compound & symmetry & case & theory & result \\
\hline
SrAl2Te4 & #97 & -2.25% biaxial strain in the (001) plane & rVV10 & atomic volume 32.8 Å^3/atom \\
YPt3Ge & P4mm & - & HSE06 & atomic volume 18.6 Å^3/atom \\
wurtzite zinc selenide & - & at 2 GPa & PBEsol & volume change -2.813 % \\
Ga4B3As7 & R3m & - & PBEsol & atomic volume 18.6 Å^3/atom \\